orthorhombic MgRhP (Pnma), (112) slab / RPBE / adsorption energy of H by RPBE -0.25 eV / adsorption energy of CO by RPBE -0.99 eV / adsorption energy of H less that of CO by RPBE 0.74 eV
TiNb6S8 (P2/m), (100) surface / RPBE / adsorption energy of H by RPBE -0.23 eV
tetragonal MgCoSi (P4/nmm), (001) slab / RPBE / adsorption energy of H by RPBE -0.11 eV / adsorption energy of CH3 by RPBE 0.79 eV / adsorption energy of H less that of CH3 by RPBE -0.89 eV
Cu3Au-type Pt3Sn, (111) slab / RPBE / adsorption energy of H by RPBE -0.53 eV / adsorption energy of S by RPBE -1.14 eV / adsorption energy of H less that of S by RPBE 0.61 eV
tetragonal ThRhSi3 (I4mm), (100) slab / RPBE / adsorption energy of H by RPBE 0.10 eV / adsorption energy of CH3 by RPBE 0.54 eV / adsorption energy of H less that of CH3 by RPBE -0.43 eV
orthorhombic AcOs2B2 (Fddd), (111) slab / RPBE / adsorption energy of H by RPBE -1.00 eV / adsorption energy of N by RPBE -0.83 eV / adsorption energy of H less that of N by RPBE -0.18 eV
trigonal Au2Sb (P-3m1), (01-11) slab / RPBE / adsorption energy of H by RPBE 0.34 eV / adsorption energy of CO by RPBE -0.01 eV / adsorption energy of H less that of CO by RPBE 0.36 eV
orthorhombic MoRhP (Pnma), (210) slab / RPBE / adsorption energy of H by RPBE -0.52 eV / adsorption energy of S by RPBE -1.66 eV / adsorption energy of H less that of S by RPBE 1.15 eV